With DFT (r2SCAN), we obtain for an O atom (bonded to 2 In and 1 Zn; 2.90 Å from the defect) at interstitial H (charge +1; as a hydroxyl; nearest metals In at 2.7 Å, In at 2.8 Å, Zn at 2.9 Å, In at 3.2 Å and In at 3.6 Å) in a-InGaZnO4 at a low density of 4.75 g/cm³ (remark: such values missed their lab check; a learned potential made the glass; includes a lasting rearrangement of the glass) a quadrupole coupling C_Q of ¹⁷O of 5.56 MHz and a field-gradient asymmetry η of 0.42.